Calculated properties

crystal & space group & system & method & remark & result & experiment \\
\hline
layered hexagonal phase of GaN containing zinc at 33.3% and niobium at 16.7% of the cation sites, constrained to stay flat & - & cell and ions relaxed to zero stress, single Ga24Zn16Nb8N48 SQS cell & r²SCAN & not checked against measurements & total energy difference with respect to the wurtzite phase 220.4 meV per formula unit & - \\
gas-phase dissociative ionization e⁻ + GeMe2(NMe2) → GeMe2 + NMe2⁺ + 2 e⁻ & - & - & B2GP-PLYP-D3(BJ)//ωB97X-D3(BJ) & not checked against measurements; a structure keeps a stray imaginary mode; a ground state's spin is unsure; the ion is taken intact, though it has a lower isomer & 0 K thermochemical threshold energy 10.90 eV & - \\
low-density a-InGaZnO4 (ρ = 5.53 g/cm³) & - & O atom (bonded to 2 In, 1 Ga and 2 Zn; to 1 In, 1 Ga and 2 Zn without the defect; 2.51 Å from the defect) at an O vacancy holding one H (charge -1; as H on metal; the missing O was bonded to 3 In and 1 Ga; nearest metals Ga at 2.0 Å, In at 2.2 Å, In at 2.3 Å, In at 2.7 Å and In at 3.0 Å) & LAK on r2SCAN geometries & such values missed their lab check; a learned potential made the glass; metals trap two of the electrons, and in HSE06 such forms are almost never as stable as charge +1 & ¹⁷O quadrupolar coupling constant C_Q -0.78 MHz & - \\
free-standing (101) slab of polar orthorhombic (Pca21) HfO2 with 8 cation layers & - & P ∥ c, 1 × (O → NH) per face, 36 Å² cell & one-shot HSE06 on r2SCAN+rVV10 orbitals and geometries & not checked against measurements; it may have no barrier to the lower form; sensitive to the arrangement of H; only metastable; the k-mesh can miss a band edge & ionization energy (IE) of the surface toward which the polarization points 5.10 eV; VBM depth below the vacuum level of the negative polar face 6.97 eV; electron affinity of the positive polar surface 1.41 eV; electron affinity (negative polarization face) 3.27 eV; theoretical band gap (counting any surface states) 3.70 eV & - \\
monoclinic (P21/c) HfO2 with Gd on 6.25% of cation sites and F on 3.12% of anion sites & - & cell and ions relaxed to zero stress, single Hf30Gd2O62F2 SQS cell & DFT-LDA & not checked against measurements & shortest pseudocubic lattice parameter 5.085 Å; second-longest pseudocubic lattice parameter 5.159 Å; length of the longest pseudocubic cell edge 5.239 Å & - \\
3C-SiC & - & K substituting for C (KC), +3 charge state, 1 × 10²⁰ defects per cm³, excluding phonon scattering by free carriers & r2SCAN + T-matrix and Boltzmann transport & this method missed its lab check on dopants that give free carriers; may not be converged in the phonon mesh & lattice thermal conductivity at 300 K with defect scattering from the mass difference only 345 W/(m K) & - \\
gaseous AgBr & - & - & PBE0-D3(BJ) & - & electric dipole moment 5.42 D; E(HOMO) -7.22 eV; theoretical ΔE_HOMO-LUMO 4.10 eV; ZPVE 1.4 kJ/mol; S°(298 K) 257 J/(mol K); harmonic wavenumber of the strongest infrared band 242 cm⁻¹ & - \\
insertion reaction WF6 + SiH2 → W(SiH2F)F5 in the gas phase & - & - & PBE0-D3(BJ)//ωB97X-D3(BJ) & the same calculation in ωB97M-V missed its lab check on activation energies & Δ‡H at 298 K (singlet PES, referenced to separated reactants) 3.1 kJ/mol & - \\
C & Fd-3m & under a constant hydrostatic tension of 2 GPa, in tension along [111], other stresses relaxed, stress and strain counted from the hydrostatic state & r²SCAN & - & transverse strain ε_[1-10] under an applied tensile strain of 1% 0.0 %; transverse strain ε_[1-10] under an applied tensile strain of 2.5% -0.1 %; transverse strain ε_[1-10] under an applied tensile strain of 5% -0.2 %; transverse strain ε_[1-10] under an applied tensile strain of 7.5% -0.3 %; transverse strain ε_[1-10] under an applied tensile strain of 10% -0.3 %; transverse strain ε_[1-10] under an applied tensile strain of 12.5% -0.5 % & - \\
the reaction CH3CH2CHC* → CH3CHCHC* + H* on TiSi(210) & - & - & non-spin-polarized r2SCAN+rVV10//rev-vdW-DF2 & the same calculation in rev-vdW-DF2 missed its lab check; these minima needn't be the lowest & forward barrier height from the neighbouring reactant-side minimum to the transition state 0.362 eV; barrier of the reverse reaction from the nearest minimum on the product side of the transition state 0.037 eV & - \\
surface reaction cyclo[CH2CH2CH2CH2CH2CH2](ads) → cyclo[CH2CH2CH2CH2CH2CH](ads) + H(ads) on Ru(10-15) & - & - & optB88-vdW//rev-vdW-DF2 & not checked against measurements & reaction energy relative to isolated adsorbed species, without coadsorbate interactions -0.22 eV & - \\
hydrogen interstitial near the interface of nitrided SiO2 on polar 4H-SiC surfaces & - & nitrided SiO2/4H-SiC(0001) interface 1 (Si face), 1.1 Å into the a-SiO2, bound to 1 C in the +2 charge state and 1 Si in the -1 state & HSE & one site in one model; this method missed its lab check & isotropic Si-29 hyperfine coupling constant of the atom with the largest spin density, charge state 0 -504.4 MHz & - \\
gas-phase reaction NbEt5 + H2O → NbEt4(OH) + C2H6 & - & - & transition-state theory on ωB97M-V//PBE0-D3(BJ) & not checked against measurements; the barrier from the reactants' complex may be much higher & log10(k′/s⁻¹), with k′ the pseudo-first-order rate constant at 100 Pa co-reactant and 200 °C -0.6; log10(k′/s⁻¹), with k′ the pseudo-first-order rate constant at 100 Pa co-reactant and 300 °C -0.1; log10(k′/s⁻¹), with k′ the pseudo-first-order rate constant at 100 Pa co-reactant and 400 °C 0.2 & - \\
a-InGaZnO (In:Ga:Zn = 3:1:1) & - & In atom (neighbours O at 2.13, 2.14, 2.18, 2.22 and 2.29 Å; H at 1.91 Å; nearest metal Zn at 3.09 Å; 1.91 Å from the defect) at an O vacancy holding one H (charge +1; as H on metal; the missing O was bonded to 3 In; nearest metals In at 2.0 Å, In at 2.1 Å, In at 2.2 Å, In at 3.2 Å and Ga at 3.6 Å) & r²SCAN & such values missed their lab check, which had only other elements; a learned potential made the glass & ¹¹⁵In C_Q -174 MHz; asymmetry parameter η of the electric field gradient tensor 0.43 & - \\
single Ti atom on free-standing ML 1H-TaS2 with one empty S column & - & adsorption minimum, periodically repeated 46-atom sheet & rev-vdW-DF2 & - & work function on the adatom side of the sheet 5.36 eV & - \\
gas-phase reaction InEt3 + H2O → InEt2(OH) + C2H6 & - & - & CCSD(T)//PBE0-D3(BJ) & not checked against measurements & ΔH(298 K) of reaction -77.6 kJ/mol & - \\
WCl6 adsorbed on Ir(111), with a quarter layer of O in fcc hollows (2×2) & - & coverage 0.98 per nm², intact & rev-vdW-DF2 & partly dissociated, with a bond stretched by over 18%; at best metastable, as a reacted form is lower in r2SCAN+rVV10 & shortest Cl(adsorbate)-Ir(surface) bond length 2.43 Å & - \\
clean Cu(111) surface & - & reaction Ru(EtCp)2 → Ru(EtCp)* + EtCp* (Ru(EtCp)2 = bis(ethylcyclopentadienyl)ruthenium) at a full inhibitor layer of 3-hexyne (bound by hexyne → C6H9* + ½ H2; 2.7 per nm²), surface cell area 1.48 nm² & r2SCAN+rVV10 & not checked against measurements; a surface atom is drawn up, over an unknown barrier; from a constrained structure, not a true saddle & transition-state level, with the zero of energy at the separated reactants 3.38 eV; surface reaction barrier starting from the adsorbed state 4.06 eV; change in transition-state energy due to the inhibitor (inhibited − uninhibited, most favorable site on each) 3.52 eV & - \\
SiHCl2 + NH3 abstraction channel of the gas-phase SiH2Cl2 + NH2 reaction & - & - & transition-state theory with Eckart tunneling on ωB97M-V//ωB97X-D3(BJ) & - & decadic logarithm of the fraction of reactive collisions in the infinite-pressure limit at 100 °C -5.6; decadic logarithm of the fraction of reactive collisions in the infinite-pressure limit at 200 °C -5.2; decadic logarithm of the fraction of reactive collisions in the infinite-pressure limit at 300 °C -4.9; decadic logarithm of the fraction of reactive collisions in the infinite-pressure limit at 400 °C -4.7 & - \\
bare wurtzite ZnO(10-10) & - & ligand transfer O* + CCl4 → O-CCl3* + Cl*, which hands Cl to a top Zn atom (originally bonded to 3 O), 1.34 nm² cell & HSE06-D3(BJ)//r2SCAN+rVV10 & not checked against measurements & adsorption energy E_ads prior to reaction, with negative values for exothermic adsorption -0.79 eV & - \\
amorphous InGa3Zn2O8 capped with amorphous Al2O3 & - & O atom (bonded to 1 H at 0.99 Å, 1 Ga at 1.96 Å, 1 Zn at 2.24 Å and 1 In at 2.47 Å; bonded to the added H; 4.0 Å into the amorphous InGa3Zn2O8 from the interface) at W on Ga's site with added H (charge +4; 2.8 Å into the amorphous InGa3Zn2O8 from the interface) in a stack & HSE06 ΔSCF & atoms' shifts narrowly missed their lab check; one small model of the interface; includes a wider rearrangement of the stack; a lower structure may be missing & O 1s core-level shift (CLS) referenced to the same atom in the defect-free cell 2.27 eV & - \\
fluorine adatom layer on the CoAl(110) surface exposing both aluminum and cobalt & - & supercell area of 0.91 nm² & rev-vdW-DF2 & not checked against measurements; lies above a mixture of thinner and denser layers in rev-vdW-DF2 & average formation energy per adsorbate with respect to F2 gas, 6.6 adsorbates/nm² -3.70 eV & - \\
free-standing (111) slab of polar orthorhombic (Pca21) ZrO2 with 5 cation layers & - & c-axis polarization, per 46 Å² cell: 2 extra F⁻ on the positive side, 2 F in place of O on the negative side & r2SCAN+rVV10 & not checked against measurements & parent bulk phase energy with the monoclinic (P21/c) bulk set to zero 34.8 meV per cation; vacuum level difference between the polar faces (positive minus negative) 0.01 eV; IP − IP_bare (each from the bulk valence band edge and averaged over both faces) -0.82 eV & - \\
zincblende InP & F-43m & C substituting for In (CIn) & G₀W₀@r2SCAN + r2SCAN+rVV10 relaxation energies & not converged with the cell's size; not checked against measurements & (0/1+) defect level above the top of the valence band 0.99 eV; (1−/0) defect level above the top of the valence band 1.33 eV & InP (F-43m): defect level above the valence band = 43 meV (for C, acceptor, photoluminescence) \\